When Ta₂Mn₃Se₈ (Pbam) is calculated with r2SCAN, the modulus of elasticity in shear is 19.0 GPa, the Young's modulus is 45.5 GPa, the Poisson's ratio σ is 0.20, the ρ_calc is 6.36 g/cm^3, the bulk modulus B is 21.2 GPa and the universal anisotropy factor AU is 2.0.

When Fe5Co2 (P-1) is calculated with r2SCAN, the modulus of elasticity in shear is 101 GPa, the Young's modulus is 260 GPa, the Poisson's ratio σ is 0.28, the ρ_calc is 8.23 g/cm^3, the bulk modulus B is 196 GPa and the universal anisotropy factor AU is 0.54.

When IrSr₃LiO₆ (C2/c) is calculated with r2SCAN, the modulus of elasticity in shear is 53.7 GPa, the Young's modulus is 138 GPa, the Poisson's ratio σ is 0.28, the ρ_calc is 6.21 g/cm^3, the bulk modulus B is 105 GPa and the universal anisotropy factor AU is 0.14.

We ran r2SCAN on Al₄CuRhY₂ (Amm2) and found that its modulus of elasticity in shear is 57.5 GPa, its Young's modulus is 143 GPa, its Poisson's ratio σ is 0.25, its ρ_calc is 5.07 g/cm^3, its bulk modulus B is 92.1 GPa and its universal anisotropy factor AU is 0.59.

When TiFe4Al8 (I4/mmm) is calculated with r2SCAN, the modulus of elasticity in shear is 90.4 GPa, the Young's modulus is 219 GPa, the Poisson's ratio σ is 0.21, the ρ_calc is 4.49 g/cm^3, the bulk modulus B is 126 GPa and the universal anisotropy factor AU is 0.38.

We ran r2SCAN+rVV10 on SrSn4Se8 (R-3m) and found that its modulus of elasticity in shear is 16.0 GPa, its Young's modulus is 40.1 GPa, its Poisson's ratio σ is 0.25, its ρ_calc is 5.01 g/cm^3, its bulk modulus B is 24.4 GPa and its universal anisotropy factor AU is 0.98.

We ran r2SCAN on Co₄Ti₃Mg (R3̄m) and found that its modulus of elasticity in shear is 91.2 GPa, its Young's modulus is 226 GPa, its Poisson's ratio σ is 0.24, its ρ_calc is 6.34 g/cm^3, its bulk modulus B is 145 GPa and its universal anisotropy factor AU is 0.00.

We ran r2SCAN on Ni₂ScYSb₂ (Pm) and found that its modulus of elasticity in shear is 66.7 GPa, its Young's modulus is 165 GPa, its Poisson's ratio σ is 0.24, its ρ_calc is 6.86 g/cm^3, its bulk modulus B is 104 GPa and its universal anisotropy factor AU is 0.09.